Computed values

PBEsol predicts that randomly placed Zn atoms on Si sites in Ni1 Si1 (Pnma, no. 62) (12.0 per 100 lattice sites, or 24% of the Si sites) (remark: a cell changed shape, which a film might not allow) has a d_min(Zn–Zn) of 2.52 angstrom, a closest Zn···Si contact of 2.46 angstrom, a closest Zn···Ni contact of 2.30 angstrom, a d_min(Si–Si) of 2.51 angstrom, a closest Si···Ni contact of 2.19 angstrom and a d_min(Ni–Ni) of 2.45 angstrom.

r2SCAN predicts that Hf1 Si2 (Cmcm, no. 63) (C49 structure, axes c < a < b, in shear on (010) along [100], other stresses relaxed) has an interatomic distance of the most elongated Hf-Si neighbor pair at 0% applied shear strain of 2.952 angstrom, an interatomic distance of the most elongated Hf-Si neighbor pair at 1.4% applied shear strain of 2.978 angstrom, an interatomic distance of the most elongated Hf-Si neighbor pair at 3.5% applied shear strain of 3.018 angstrom, an interatomic distance of the most elongated Hf-Si neighbor pair at 7% applied shear strain of 3.094 angstrom, an interatomic distance of the most elongated Hf-Si neighbor pair at 10.5% applied shear strain of 3.185 angstrom and an interatomic distance of the most elongated Hf-Si neighbor pair at 14% applied shear strain of 3.291 angstrom.

PBE0-D3(BJ)/SMD//B3LYP-D4 gives the aqueous cleavage of the Si-F bond of Si(OH)3-F by OH⁻ (6 further explicit waters, etchant at 1 mol/L, associative path) (remark: this method missed its lab check; the change with temperature is unreliable) a decadic logarithm of the Eyring–Polanyi rate per bond in s⁻¹ at 80 °C with etchant at 1 mol dm⁻³ of 3.8.

rev-vdW-DF2 gives the reaction HCHO* → HCO* + H* on Ir(111) precovered with 7.8 Cl per nm² (1.03 nm² cell) (remark: this method missed its lab check on clean surfaces' barriers; the layer rearranges into a higher form than its reference, and a lower one may exist; the search may have missed a lower arrangement of the layer; the clean surface's value is doubtful) a ΔΔE_TS (covered − clean, each vs. gas phase) of 0.88 eV.